Compound	Space group	System	Method	Result	experiment
CrThS3	Pnma	-	r2SCAN+rVV10	net moment 0.00 μB/atom	-
Ge4Te2SeS	P1	-	GGA-PBE	calculated least direct gap 0.72 eV	-
Na<sub>2</sub>PdTe<sub>2</sub>	#12	-	r2SCAN+rVV10	net moment 0.00 μB/atom	-
KThTa<sub>2</sub>N<sub>5</sub>	#123	-	r²SCAN	volume 14.2 Å³/atom	-
Cs<sub>2</sub>KOsO<sub>6</sub>	#44	-	r²SCAN	energy of formation -1.44 eV/atom	-
Tl(PF<sub>6</sub>)Ar<sub>2</sub>	#225	-	r²SCAN	energy of formation -2.15 eV/atom	-
Li12LaMg16	I-43m	-	r²SCAN	energy of formation 0.00 eV/atom	-
PdPb<sub>2</sub>	#140	-	r²SCAN	energy of formation -0.21 eV/atom	-
GdBe<sub>2</sub>	#227	-	GGA-PBE	volume 15.1 Å³/atom	-
(HClO)<sub>2</sub>(Cl<sub>2</sub>)	#14	-	PBE+D3	volume 20.2 Å³/atom	-
CsAgCl3	I4/mmm	-	HSEsol	calculated band gap 0.23 eV	-
barium zirconium borate	#166	start: r²SCAN	G0W0@r2SCAN	least direct gap by G0W0 from r2SCAN 6.77 eV; excess of the least direct gap over the band gap by G0W0 from r2SCAN 0.09 eV	-
TlFeS<sub>2</sub>	#46	-	HSE	calculated band gap 2.18 eV	-
PbMgMn<sub>2</sub>O<sub>6</sub>	#148	-	r2SCAN+rVV10	volume 12.1 Å³/atom	-
Ti<sub>6</sub>TlBi	#200	-	GGA-PBEsol	volume 17.8 Å³/atom	-
AlWO<sub>4</sub>	#12	-	r²SCAN	electronic permittivity by r2SCAN 5.25	-
Li<sub>2</sub>SnSe<sub>3</sub>	#9	-	GGA-PBE	density 3.88 g/cm³; energy above competing phases -17 meV/atom; cohesive energy 3.21 eV/atom	Li2SnSe3 (monoclinic): density = 4.078 g/cm³ (single crystal, calculated from X-ray cell)
NaCr<sub>2</sub>O<sub>4</sub>	#74	-	r2SCAN+U	density 4.12 g/cm³; states at Fermi level 0.195 per eV per atom	-
Pb2EuSbO6	R-3	-	r²SCAN	net moment 0.60 μB/atom	-
K2MnTe2	I-42d	-	r2SCAN+rVV10	largest atomic moment 4.33 μB; magnetisation 0.00 T; lead of parallel spins over the best other order -63 meV per magnetic atom	-
SrLa<sub>4</sub>Sb<sub>4</sub>Te	#139	-	r²SCAN	energy of formation -1.62 eV/atom	-
Li2NiW2O8	P-1	-	r²SCAN	density 7.09 g/cm³; energy above competing phases -7 meV/atom; cohesive energy 5.80 eV/atom	-
Na<sub>2</sub>Cu<sub>8</sub>Se<sub>5</sub>	#156	-	HSE	density 5.71 g/cm³; energy above competing phases 38 meV/atom	-
NaLi<sub>5</sub>B<sub>2</sub>N<sub>4</sub>	#4	-	r²SCAN	energy of formation -0.89 eV/atom	-